DFT results

At the r²SCAN ΔSCF on r²SCAN+rVV10 geometries level, a C atom (in C7H19HfN2O; bonded to 2 H, N and C; one of 2 alike) of the adsorbed product of the step O-Hf(NEtMe)3* + MeOH → O-Hf(NEtMe)2(OMe)* + HNEtMe (earlier: Hf(NEtMe)4 binds at O-H and loses NEtMe as HNEtMe) on α-cristobalite SiO2(101) with 4.9 single silanols per nm² (coverage 0.61 per nm²) (remark: its lab check passed, but had no case like this; the product may have lower forms) shows a core-level C 1s binding energy (from the vacuum level of the adsorbate-free surface, calibrated to one measured line) of 290.53 eV.